Simulation summary

## Ge (germanium), Zn_i center, M_tot = 1 μ_B at q = +1, M_tot = 0 μ_B at q = 0
r²SCAN results
remark: such energies were too low in their lab check
vertical luminescence energy for conduction-band electron capture, initial defect charge +1: 0.25 eV
vertical electron photoionization energy of the defect in charge state 0: 0.27 eV
vertical photoluminescence energy for hole capture at charge 0: 0.18 eV
vertical valence-band-to-defect transition energy, initial charge +1: 0.20 eV

## GaN (gallium nitride), Na_Ga center, charge -2, atom: Ga with 4 N at 1.87 to 1.97 Å, 3.2 Å from the defect
PBEsol ΔSCF on r2SCAN geometries results
remark: such values missed their lab check, which had only other elements
Ga 2p XPS chemical shift relative to the defect-free host: -0.94 eV

## bare, unpassivated amorphous InGaZnO4, surface In atom (bonded to 4 O, and to Cl of the adsorbate; 1.1 Å below the adsorbate-free surface's top heavy atom) beside intact adsorbed Si2Cl6, surface coverage 0.86 nm⁻²
HSE06 ΔSCF on r2SCAN+rVV10 geometries results
remark: its lab check passed, but had no case like this; one small patch, and a learned potential made the glass; at best metastable, as a reacted form is lower
In 3d5/2 CLS relative to the substrate component: 0.48 eV

## In-Zn-O in the amorphous phase (In:Zn at. ratio 1:2), O vacancy (charge +1; the missing O was bonded to 1 In and 3 Zn; nearest metals Zn at 1.7 Å, In at 1.8 Å, Zn at 2.2 Å, Zn at 2.7 Å and In at 3.2 Å)
LAK on r2SCAN geometries results
remark: not checked against measurements; a learned potential made the glass; it may ionize in a larger cell; this form is never the stable one in HSE06
standard deviation σ of the entire In, Ga and H hyperfine pattern in ESR: 192.7 mT
rms EPR linewidth ΔB_rms (whole pattern, In, Ga and H hyperfine structure, top-contributing nucleus left out): 18.9 mT
unpaired-spin participation ratio relative to the cell size (about 160 atoms): 0.074

## Si(110) slab with H atoms on the remaining surface sites, band of the scissor of BH2 bonded to Si (one mode per cell) at the reacting site after the step BH3(g) → BH2* + H* (at two bonded surface atoms (bare Si and bare Si)), 1.3 nm² surface cell
rev-vdW-DF2 results
remark: not checked against measurements; the product may have lower forms
infrared intensity I⊥ (per cell, field perpendicular to the surface plane): 9.8 km/mol

## amorphous HfO2 surface bearing 6.7 OH groups per nm², reaction HfCl4 → HfCl3* + Cl* at a full inhibitor layer of 2,2,6,6-tetramethyl-3,5-heptanedione (enol) (bound by Hthd + OH* → C11H19O2* + H2O; 1.7 per nm²), 1.19 nm² supercell, gas pressure 10 Pa
transition-state theory on HSE06-D3(BJ)//r2SCAN+rVV10 results
remark: not checked against measurements; from a constrained structure, not a true saddle; one patch of a glass that a learned potential made; the top may be a constrained point on the way into the layer; with estimated vibrations
log10(k/s⁻¹) from the adsorbed state at 250 °C: -0.5

## gas-phase reaction Ti(NHtBu)(NMe2)3 → Ti(NMe2)3 + NHtBu
PBE0-D3(BJ) results
remark: not checked against measurements
BDE_298: 343.8 kJ/mol
entropy change of the reaction at 298 K and 1 bar: 197 J/(mol K)

## Ta–O bond cleavage in TaO(OH)2-OTaO(OH)2 (a cluster model of Ta2O5) by Cl⁻ in aqueous solution, 3 extra explicit H2O, [etchant] = 1 M, incoming ligand coordinates to the metal first
r2SCAN-D4/SMD//B3LYP-D4 results
remark: this method missed its lab check; the metal has fewer neighbors than in many solids, so may react far more easily than its film; the metal may hold too few waters; ωB97M-V's barriers on metals are below measured ones; forms with a further bridge, which can be much lower, were left out
maximum Gibbs energy rise from the reactants or any on- or off-path minimum to a later transition state at 25 °C: 62.6 kJ/mol
log10(k_Eyring/s⁻¹) per bond at 25 °C with 1 mol/L etchant: 1.8

## ligand-exchange pathway from MoBr4 + BH3 to MoHBr3 + BH2Br in the gas phase
collision-limit rate theory on PW6B95-D3(BJ)//ωB97X-D3(BJ) results
remark: not checked against measurements; no saddle was found, and the real rate may be far lower
log10 k∞ at 100 °C (upper limit, k∞ in cm³ molecule⁻¹ s⁻¹): -12.4
log10 k∞ at 200 °C (upper limit, k∞ in cm³ molecule⁻¹ s⁻¹): -11.3
log10 k∞ at 300 °C (upper limit, k∞ in cm³ molecule⁻¹ s⁻¹): -10.6
log10 k∞ at 400 °C (upper limit, k∞ in cm³ molecule⁻¹ s⁻¹): -10.1

## alpha-molybdenum disilicide, P_Si center
GGA-PBEsol results
remark: not checked against measurements
Ω_rel: -0.8 Å^3
slope of the defect formation energy versus biaxial strain in the (001) plane (tensile positive): -22 meV/%
formation energy change per unit tensile strain under [100] uniaxial stress: -8 meV/%

## gas-phase ion-pair formation e⁻ + BMe3(NH3) → BMe2(NH3)⁺ + CH3⁻ + e⁻
PBE0-D3(BJ)//ωB97X-D3(BJ) results
remark: not checked against measurements
minimum energy thermochemically required for the reaction at 0 K: 8.68 eV

## monoclinic HfO2(010) between W(110) electrodes, O atom (bonded to 4 Hf at 2.10 to 2.35 Å; 3.9 Å into the monoclinic HfO2(010) from the electrode's outer plane) in a stack
LAK ΔSCF on r2SCAN geometries results
remark: atoms' shifts narrowly missed their lab check; one small model of the interface; the oxide's binding energies are probably too high
binding energy of the oxygen 1s core level from the Fermi energy, calibrated using one experimental line: 531.12 eV

## beta-silicon nitride, O_i center, uncharged defects at 1E20/cm3, mean over crystal directions
HSE06 (partly with r2SCAN force constants) + T-matrix and Boltzmann transport results
remark: the same calculation in r2SCAN missed its lab check; this method makes the pure crystal's conductivity far too high
phonon thermal conductivity at 300 K including only the defect's force-constant perturbation and not its mass: 160 W/m-K

## decomposition of chemisorbed or physisorbed CH3C(CH2)N to surface-bound CH3C(CH)N and H on Al/Ni-terminated NiAl(110)
rev-vdW-DF2 results
remark: this method missed its lab check
reaction barrier measured from the adsorbed reactant: 0.68 eV

## wurtzite GaN with 4.17% Ca and 2.08% Nb on the cation sublattice, cell and ions relaxed to zero stress, one Ga45Ca2NbN48 SQS cell, single ferroelectric domain
r2SCAN+rVV10 results
electronic (clamped-ion) part of the piezoelectric coefficient e33: -0.87 C/m²
internal-strain contribution to the piezoelectric constant e33: 1.74 C/m²
clamped-ion elastic stiffness C33: 437 GPa

## electron-impact fragmentation of InCl2(NH3) gas into the anion InCl2⁻ and the cation NH3⁺
PBE0-D3(BJ)//ωB97X-D3(BJ) results
remark: not checked against measurements
minimum energy thermochemically required for the reaction at 0 K: 7.68 eV